Simulation summary

HfFeS2 in P-31m was studied in AM05 (remark: not the ground state), where its net magnetic moment μ equals 0.60 μB per atom.

Within r2SCAN, AgAuSn8 in C222 (-1% biaxial strain in the (100) plane) is found to have a maximum distance from Au to its first-shell neighbors of 2.895 Å and a perpendicular strain ε⊥ along the (100) normal of 1.038 %.

Within PBEsol, Lu2ScInN4 in P4/mmm is found to have a ΔHf of -1.41 eV atom⁻¹.

RhCu5 in R32 was studied in r²SCAN+SOC, where its cell volume per atom equals 12.0 A^3/atom.

NbSe4 in P4/mcc was studied in HSEsol, where its computed bandgap equals 0.00 eV.

Within r2SCAN, barium zirconium oxide (BaZrO3) in Cmmm is found to have a ΔHf of -3.49 eV atom⁻¹. In the lab, BaZrO3 (Pm-3m) shows a formation enthalpy of -1779.5 kJ/mol (298 K).

Co2GaGe in Fm-3m (+4.5% biaxial strain in the (001) plane) was studied in LDA, where its net magnetic moment μ equals 0.16 μB per atom.

Ca3La2 in R-3m (at 2 GPa) was studied in PET-OMat-S (machine-learned potential) (remark: without LO-TO splitting), where its top zone-centre optical mode equals 167 cm-1.

Within r2SCAN, MnCu4In in F-43m (+3% uniaxial strain along [110], other dimensions held) is found to have a lowest zone-centre optic mode frequency (negative when imaginary) of 82.90 cm-1.

Within MACE-MPA-0 (machine-learned potential), GeAlGaO4 in Cc is found to have a cell volume per atom of 15.1 A^3/atom.

Ga3N2As in P3m1 was studied in HSE06, where its cell volume per atom equals 14.7 A^3/atom.

Within HSE06, potassium bisulfide (KHS) in P21/m (+2.4% biaxial strain in the (001) plane, other dimensions held) is found to have a computed Eg (direct) of 4.254 eV.

Pb3Zn2S2Te3 in Cm was studied in r2SCAN (remark: doubtful), where its electron band mass equals 0.43 mₑ.

Within PET-OMat-S (machine-learned potential), Ba2AuP in Fm-3m is found to have an isotropic aggregate VP of 3.034 km/s, a transverse wave speed cT in a polycrystalline solid of 1.669 km/s and a Debye temperature ΘD from the average sound velocity of 175.4 K.

Within LDA, Re3SnS6Se2 in P3m1 is found to have a N(E) within ~0.4 eV of EF of 0.584 states/eV per atom.

Within PET-MAD-S 1.6 (machine-learned potential), Cd2GeS4 in I-4 is found to have a C44 of 22.71 GPa, a Poisson's ratio (Hill) of 0.292, an isotropic aggregate VP of 3.800 km/s, a transverse wave speed cT in a polycrystalline solid of 2.061 km/s and a Debye temperature ΘD from the average sound velocity of 237.3 K.